Computed values

## MgZnO2 (space group R3m)
r2SCAN meta-GGA results
computed E_gap: 1.99 eV
experiment: Mg0.5Zn0.5O (alloy): band gap 4.5 eV (film, metastable solid solution)

## hexagonal BiBeNa (space group P6₃/mmc, no. 194)
DD-r2SCANH results
computed E_gap: 1.41 eV

## orthorhombic Al₃Ni₅ (space group Cmmm, no. 65), +1% biaxial strain in the (100) plane
r2SCAN meta-GGA results
computed E_gap: 0.00 eV

## monoclinic Bi₂Se₂IBr (space group Pm, no. 6)
rVV10 results
computed E_gap: 1.02 eV

## trigonal AlInSc₂N₄ (space group P3m1, no. 156)
WC results
computed E_gap: 1.78 eV

## trigonal SrBa₂Te₃ (space group P3̄m1, no. 164)
GW (G₀W₀@PBE) results
computed E_gap: 2.72 eV

## tetragonal MoGeP (space group P4/nmm, no. 129)
HISS results
computed E_gap: 0.00 eV

## orthorhombic AlBN₂ (space group Pmc2₁, no. 26)
vdW-DF3-opt1 results
computed E_gap: 4.09 eV

## rhombohedral ZnAl₂GeO₆ (space group R3, no. 146), on the lattice of Sc2ZnGeO6
optB86b-vdW results
computed E_gap: 2.36 eV

## Ca2P (space group I41/amd)
optB88-vdW results
computed E_gap: 0.00 eV

## orthorhombic ZnMg₃STe₃ (space group Pmm2, no. 25)
GW (G₀W₀@r2SCAN) results
computed E_gap: 2.97 eV

## triclinic Sn₂K₂Se₅S (space group P1, no. 1)
GW (G₀W₀@PBE) results
computed E_gap: 2.11 eV